1. vacancy-ordered double perovskite Rb2SeBr6, at p = 4 GPa: HSE06 calculated band gap 2.15 eV
2. NbTa2SbO10 (space group Pm, No. 6), biaxial ε∥ = +3%, (010) plane: rev-vdW-DF2 (remark: doubtful) hole effective mass (harmonic mean over directions) 5.387 m₀
3. Ge2SeTe, sheet, -0.75% biaxial strain in its plane: N12-SX (remark: doubtful: it relaxed to a cell whose proportions differ from the given one's by over 8%) calculated band gap 1.12 eV
4. Bi2Ga2In2AsSb (space group C2, No. 5): r²SCAN+rVV10 calculated band gap 0.00 eV
5. BaLa2PdO5 (space group P4/mbm): SevenNet-0 (machine-learned potential) elastic modulus C44 36.66 GPa, Poisson's ratio (Voigt–Reuss–Hill average) 0.325, polycrystalline longitudinal sound velocity 4.886 km/s, isotropic aggregate VS 2.487 km/s, elastic-constant Debye temperature TD 329.5 K
6. Pb2La4O (space group I4/mmm, No. 139): r2SCAN formation energy from the elements -1.44 eV per atom
7. LaCoAs (space group I41md): SevenNet-l3i5 (machine-learned potential) shear modulus (VRH average) 16.26 GPa, E_VRH 46.02 GPa, elastic modulus C11 109.7 GPa, elastic modulus C12 67.55 GPa, elastic modulus C13 88.17 GPa, elastic modulus C33 125.2 GPa
8. Pt5CrP (space group P4/mmm, No. 123), AFM stacking of FM (110) layers: PBEsol+SOC average DOS within approximately ±0.4 eV of the Fermi level 0.746 states/eV per atom, maximum local spin moment 2.938 μB, largest absolute orbital contribution to an atom's magnetic moment 0.173 μB, energy relative to the FM-initialized state 80.31 meV per Cr atom
9. Sn2STe (space group Amm2, No. 38): B3LYP calculated smallest valence-to-conduction band gap at the same k-point 1.252 eV
10. W5Cr4 (space group I4/mmm): SevenNet-0 (machine-learned potential) (remark: without LO-TO splitting) highest phonon wavenumber at q = 0 (without LO–TO splitting) 236 cm⁻¹
11. CaBa2As2 (space group Cmc21, No. 36): PET-OMat-S (machine-learned potential) min. optical phonon freq. at Γ (imag. as negative) 49.52 cm⁻¹
12. Sr2ZrO2Se2 (space group I4/mmm): r2SCAN volume per atom 20.6 Å3/atom
13. Ni9Mn2Hf (space group P4/mmm, No. 123), +1.5% strain applied along the [100] axis: r²SCAN+rVV10 average DOS within approximately ±0.4 eV of the Fermi level 0.596 states/eV per atom, spin polarization ratio near the Fermi energy -26.66 %, maximum local spin moment 3.703 μB
14. HfTi5C4 (space group P3m1), at 12 GPa: OFR2 volume per atom 11.8 Å3/atom
15. InGa3P4 (space group P3m1): PBEsol+D3(BJ) volume per atom 21.2 Å3/atom
16. coesite (SiO2), biaxial ε∥ = +2%, (100) plane: mBJ me* 0.53 m₀ [measured: SiO2 (amorphous): electron mass = 0.5 m_e (film, tunnelling effective mass, thermally grown thin oxide, Fowler-Nordheim tunnelling)]
17. thiourea (CH4N2S) phase VI: rVV10 me* 1.86 m₀
18. Al2Ag5 (space group C2/c, No. 15): PET-OMAD-S (machine-learned potential) formation energy from the elements -0.10 eV per atom
19. Zn3MgSe3Te (space group Imm2, No. 44): PET-OMAD-S (machine-learned potential) (remark: without LO-TO splitting) highest phonon wavenumber at q = 0 (without LO–TO splitting) 319 cm⁻¹
20. CIP (space group Pmmn, No. 59): HSE06+D3 me* 0.75 m₀
21. C4H12Pb (space group Pnma, No. 62): r²SCAN+rVV10 me* 0.56 m₀
22. Fe5PdNi6 (space group Cmmm), -3% uniaxial strain along [100]: PBEsol longest Ni bond length in the first coordination shell 2.628 Å, mean transverse normal strain 1.238 %
23. CuInSbSe4 (space group Imma): r2SCAN K0 64 GPa
24. ZnPb4Se2Te3 (space group I4mm, No. 107): HSE06 volume per atom 30.9 Å3/atom